crystal, space group, method, remark, result
Sr2NiZn3Ga4, No. 115, r²SCAN, -, reflectance at 450 nm 54 %; reflectance at 550 nm 54 %; reflectance at 633 nm 65 %; reflectance at 650 nm 66 %
Au12Zn3In, P4/mmm, r²SCAN, -, bare conduction-electron plasma energy E_p 7.34 eV; minimum unscreened plasma energy over polarizations 6.56 eV; plasmonic FOM (−Re ε/Im ε) at 633 nm 1.2; solar-weighted absorptance of an optically thick sample 22 %; luminous transmittance of a 10 nm thick film 39 %; energy width ΔE of the hyperbolic window 0.00 eV
MgCuIn4, No. 140, r²SCAN, "metallic, and in good metals electrons carry most of the heat", "Pugh ratio (K/G) 2.25; longitudinal sound velocity v_L 3.58 km s⁻¹; v_t 1.89 km s⁻¹; Debye-averaged speed of sound 2.11 km s⁻¹; Debye temperature θ_D 224 K; κ_ph,min 0.52 W m⁻¹ K⁻¹"
La2PtCuSi4, No. 38, r²SCAN, -, E_form -0.9 eV/atom